Computed values

Task: estimate the PBEsol result for Si-I.
Answer: lattice thermal conductivity at 300 K, averaged over x, y and z 130.7 W m⁻¹ K⁻¹ and average lattice thermal conductivity of the isotopically pure crystal at 300 K 137.0 W m⁻¹ K⁻¹
Experiment gives it a thermal conductivity of 150 W/(m K) (bulk).